First-principles data

With r2SCAN meta-GGA, we obtain for CdBeSe₂ (space group Pmc2₁) a volume of 22 A^3/atom. Calculations on Cd₂AgSc (space group Fm3̄m) with DFT-LDA yield an enthalpy of formation of -0.3 eV per atom. With r2SCAN meta-GGA, we obtain for Si₄S₇O (space group P1) a lowest zone-centre optic mode frequency (negative when imaginary) of 60.17 1/cm. With rVV10, we obtain for SnPb₂Br₆ (space group R3̄m) an enthalpy of formation of -1.1 eV per atom. With r2SCAN meta-GGA, we obtain for Ba₂NF (space group R3̄m) a lowest zone-centre optic mode frequency (negative when imaginary) of 53.99 1/cm. Calculations on CaGe₃S₄ (space group Pm) ((010)-plane biaxial strain: +2.4%) with rVV10 yield a calculated band gap of 0.7 eV. Calculations on NbHfSe₂Te₂ (space group P3̄m1) with r²SCAN+D3(BJ) yield a calculated density of 7.329 g/cm3, a nearest-neighbor distance averaged over all atoms of 2.741 Å, a unit cell dimension a of 3.714 Å, a cell parameter along the c axis of 12.98 Å and a mean Nb-site bond distance (CN = 6) of 2.644 Å. Calculations on ZnRuY (space group P6̄m2) with r2SCAN meta-GGA yield a volume of 19 A^3/atom.